Calculated properties

When GdAuBi in F-43m, no. 216 is calculated with r²SCAN, the enthalpy of formation is -0.69 eV atom⁻¹. When CsRb2Bi in P63mc, no. 186 is calculated with r²SCAN+rVV10, the enthalpy of formation is -0.49 eV atom⁻¹. We ran r²SCAN on KVOF3 in Cmc21, no. 36 and found that its enthalpy of formation is -3.06 eV atom⁻¹. We ran r²SCAN on Th3PaO8 in R-3m, no. 166 and found that its enthalpy of formation is -4.09 eV atom⁻¹. When Na3ZnNi4O8 in P2/m, no. 10 is calculated with r²SCAN, the enthalpy of formation is -1.38 eV atom⁻¹. When Fe5V3O12 in P21 is calculated with r²SCAN+U, the enthalpy of formation is -1.99 eV atom⁻¹. We ran r²SCAN on CdAl2GeN4 in Pc, no. 7 and found that its enthalpy of formation is -0.83 eV atom⁻¹. We ran PBE on Tm5Ag12In3 in R-3m, no. 166 (spin polarization neglected) and found that its enthalpy of formation is -0.31 eV atom⁻¹.